DFT results

At the HSE06 hybrid DFT level, the (Ag(Si) + Hᵢ) complex in diamond cubic silicon (#227) (charge -1, spin 1/2, about Cs symmetry, nucleus: Ag with 1 H at 1.76 Å and 4 Si at 2.36 to 2.79 Å, part of the defect, 2.45 Å from the atom with the most spin) (remark: not fully relaxed) shows a net spin on the atom (in its Voronoi cell) of 0.154 electrons, a net s spin on the atom (in its PAW sphere) of -0.002 electrons, a net p spin on the atom (in its PAW sphere) of 0.026 electrons and a net d spin on the atom (in its PAW sphere) of 0.039 electrons.

At the PBEsol on HSE06 geometries level, the (Al(Hf) + Hᵢ) complex in monoclinic hafnium dioxide (#14) (charge -1, spin 1/2, about C1 symmetry, nucleus: Hf with 7 O at 2.05 to 2.24 Å, 3.43 Å from the atom with the most spin) (remark: this charge is never the stable one) shows a net spin on the atom (in its Voronoi cell) of 0.036 electrons.

According to PBEsol on HSE06 geometries, the (v(Si) + Hᵢ) complex in 4H-silicon carbide (#186) (4H polytype, charge -2, spin 1/2, on the quasi-cubic site of Si, about C1 symmetry, nucleus: Si with 4 C at 1.83 to 1.90 Å, 1.83 Å from the atom with the most spin, the higher in isotropic coupling's size of 2 such) has a net spin on the atom (in its Voronoi cell) of 0.006 electrons.

At the r2SCAN on HSE06 geometries level, the (C(Si) + F(O)) complex in alpha-quartz silicon dioxide (charge 0, spin 1/2, about C1 symmetry, nucleus: Si with 4 O at 1.61 to 1.64 Å, 2.66 Å from the atom with the most spin) shows a net spin on the atom (in its Voronoi cell) of 0.004 electrons.